Formula	Space group	System	Method	Remark	Result
Al₂Co₄InMn	Pmmm	-	DFT-r2SCAN	doubtful	total magnetic moment per atom 0.61 Bohr magnetons per atom
AlBi₂In₄P₃	I-4m2	-	DFT-HSE06	-	calculated energy gap 0.00 eV
Ag3TaSSe3	R3m	+1% biaxial strain in the (11-20) plane	DFT-r2SCAN	-	electron effective mass m* 0.51 m_0
6R-S₂Ta	-	-0.8% uniaxial strain along [1-100]	r2SCAN+D3(BJ)	-	average transverse strain 0.161 %
Rb2UBr6	Fm-3m	+4.5% biaxial strain in the (001) plane, other dimensions held	PBEsol+SOC	-	largest local spin magnetic moment μ_spin 1.658 μB; highest atom-resolved orbital moment m_L in absolute value 3.332 μB
Zr2Ru3NiSi2Ge	Amm2	-	DFT-HSE06	-	calculated energy gap 0.00 eV
In3Al3Sb2As4	P3m1	-	MACE-MPA-0 (machine-learned potential)	-	bulk modulus K 54 GPa
AuNi4Cu4In3	P3m1	at 3 GPa	DFT-HSE06	-	calculated energy gap 0.00 eV
FeMnNi₃Pd₂Pt	Pm	at 3 GPa	PET-OMat-S (machine-learned potential)	-	mean atomic volume 12.8 Å^3/atom
ZnCdHg4S2Se4	Cm	-	PET-OMat-S (machine-learned potential)	-	mean atomic volume 28.0 Å^3/atom
Hf₃S₂SeTaTe₅	Pm	+3% biaxial strain in the (010) plane	HSE06+D3(BJ)	-	mean atomic volume 26.3 Å^3/atom
ordered Cs₀.₂₅Li₀.₇₅TaO₃	Im-3	-	MACE-MPA-0 (machine-learned potential)	-	mean atomic volume 11.9 Å^3/atom